Calculated properties

We ran transition-state theory on optB88-vdW//r2SCAN+rVV10 on the reaction HfCp(NMe2)3 → C11H22HfN3* + H* (by C-H scission; HfCp(NMe2)3 = (cyclopentadienyl)tris(dimethylamido)hafnium) at a full inhibitor layer of CF3COOH (bound by CF3COOH → C2OF3* + O* + ½ H2; 3.4 per nm²), less one molecule per cell, on clean (110) surface of tungsten (1.48 nm² cell, gas at 10 Pa) (remark: not checked against measurements; a product has no bond to the surface, and might desorb; assumes that the H is carried off; with estimated vibrations) and found that its log10 of the net rate per site in s⁻¹ at 150 °C, ignoring competing reactions is 4.1, its log10 of the net rate per site in s⁻¹ at 250 °C, ignoring competing reactions is 4.1 and its log10 of the net rate per site in s⁻¹ at 350 °C, ignoring competing reactions is 4.0.
When the reaction HfCl4 → HfCl3* + Cl* at a full inhibitor layer of iodoethane (bound by EtI → C2H5* + I*; 1.7 per nm²), less one molecule per cell, on amorphous HfO2 film surface with an areal OH density of 6.7/nm² (1.19 nm² cell, gas at 10 Pa) is calculated with transition-state theory on optB88-vdW//r2SCAN+rVV10 (remark: not checked against measurements; one patch of a glass that a learned potential made; the product can fall back, so it assumes a further step that takes 1 s; with estimated vibrations), the log10 of the net rate per site in s⁻¹ at 150 °C, ignoring competing reactions is -13.4, the log10 of the net rate per site in s⁻¹ at 250 °C, ignoring competing reactions is -10.7 and the log10 of the net rate per site in s⁻¹ at 350 °C, ignoring competing reactions is -8.8.
When the reaction Ru(CO)3(tmm·H)* + H2 → Ru(CO)2(tmm·H)(H2)* + CO on methylated amorphous SiO2 (a model of SiOCH), with 2.8 Si-CH3 and 1.4 OH per nm², carrying the product of O-H* + Ru(tmm)(CO)3 → O-Ru(CO)3(tmm·H)* (1.45 nm² cell, gas at 10 Pa) is calculated with transition-state theory on ωB97M-V//r2SCAN+rVV10 (remark: not checked against measurements; a lower path may exist; one patch of a glass that a learned potential made; the precursor's own reaction is doubtful; the slab may have a lower form; with estimated vibrations), the log10 of the net rate per site in s⁻¹ at 150 °C, ignoring competing reactions is -15.9, the log10 of the net rate per site in s⁻¹ at 250 °C, ignoring competing reactions is -12.3, the log10 of the net rate per site in s⁻¹ at 350 °C, ignoring competing reactions is -9.9 and the log10 of the net rate per site in s⁻¹ at 450 °C, ignoring competing reactions is -8.1.
We ran transition-state theory on rev-vdW-DF2//r2SCAN+rVV10 on the reaction Ru(tmm)(CO)3 → Ru(tmm)(CO)2* + CO (Ru(tmm)(CO)3 = tricarbonyl(trimethylenemethane)ruthenium) at a full inhibitor layer of butanal (bound by butanal → C4H8O*; 0.9 per nm²) on amorphous Si3N4 with 4.3 NH2 and 4.3 NH per nm² (1.16 nm² cell, gas at 10 Pa) (remark: not checked against measurements; an unconfirmed saddle; its edge-sharing tetrahedra may be unusually reactive; one patch of a glass that a learned potential made; the slab has a lower form; with estimated vibrations) and found that its log10 of the net rate per site in s⁻¹ at 150 °C, ignoring competing reactions is -13.0, its log10 of the net rate per site in s⁻¹ at 250 °C, ignoring competing reactions is -10.5 and its log10 of the net rate per site in s⁻¹ at 350 °C, ignoring competing reactions is -8.8.
When the reaction RuCp2 → C10H9Ru* + H* (by C-H scission, with the H going to the surface's N; RuCp2 = bis(cyclopentadienyl)ruthenium) at a full inhibitor layer of acetic acid (bound by AcOH → C2H3O2* + ½ H2; 5.6 per nm²), less one molecule per cell, on clean TiN(100) (1.78 nm² cell, gas at 10 Pa) is calculated with transition-state theory on r2SCAN+rVV10 (remark: not checked against measurements; the product can fall back, so it assumes a further step that takes 1 s; with estimated vibrations), the log10 of the net rate per site in s⁻¹ at 150 °C, ignoring competing reactions is -17.7, the log10 of the net rate per site in s⁻¹ at 250 °C, ignoring competing reactions is -16.5 and the log10 of the net rate per site in s⁻¹ at 350 °C, ignoring competing reactions is -15.7.
When the reaction Mo(MeCp)(CO)2(NO) → Mo(MeCp)(CO)(NO)* + CO (Mo(MeCp)(CO)2(NO) = dicarbonyl(methylcyclopentadienyl)(nitrosyl)molybdenum) at a full inhibitor layer of bis(dimethylamino)dimethylsilane (bound by SiMe2(NMe2)2 + H* → SiC4H12N* + C2H7N; 1.8 per nm²), less one molecule per cell, on amorphous Al2O3 film surface with an areal OH density of 7.2/nm² (1.11 nm² cell, gas at 10 Pa) is calculated with transition-state theory on HSE06-D3(BJ)//r2SCAN+rVV10 (remark: not checked against measurements; an unconfirmed saddle; one patch of a glass that a learned potential made; the slab has a lower form; with estimated vibrations), the log10 of the net rate per site in s⁻¹ at 150 °C, ignoring competing reactions is -6.4, the log10 of the net rate per site in s⁻¹ at 250 °C, ignoring competing reactions is -5.6 and the log10 of the net rate per site in s⁻¹ at 350 °C, ignoring competing reactions is -5.1.
We ran transition-state theory on rev-vdW-DF2//r2SCAN+rVV10 on the reaction RuO4 → RuO3* + O* at a full inhibitor layer of ethanethiol (bound by EtSH → C2H5S* + ½ H2; 6.3 per nm²), less one molecule per cell, on clean (0001) surface of ruthenium (1.57 nm² cell, gas at 10 Pa) (remark: not checked against measurements; an unconfirmed saddle; its electronic state is in doubt; the inhibitors move aside, over an unknown barrier; with estimated vibrations) and found that its log10 of the net rate per site in s⁻¹ at 150 °C, ignoring competing reactions is 4.3, its log10 of the net rate per site in s⁻¹ at 250 °C, ignoring competing reactions is 4.3 and its log10 of the net rate per site in s⁻¹ at 350 °C, ignoring competing reactions is 4.2.
We ran transition-state theory on optB88-vdW//r2SCAN+rVV10 on the reaction InCp → In* + C5H5* (InCp = (cyclopentadienyl)indium) on clean (110) surface of molybdenum (1.12 nm² cell, gas at 10 Pa) (remark: r2SCAN+rVV10 missed its lab check on sticking probabilities; a higher saddle may lie on the way; the adsorbed molecule has a nearly broken bond) and found that its log10 of the net rate per site in s⁻¹ at 150 °C, ignoring competing reactions is 4.3, its log10 of the net rate per site in s⁻¹ at 250 °C, ignoring competing reactions is 4.2, its log10 of the net rate per site in s⁻¹ at 350 °C, ignoring competing reactions is 4.2 and its log10 of the net rate per site in s⁻¹ at 450 °C, ignoring competing reactions is 4.2.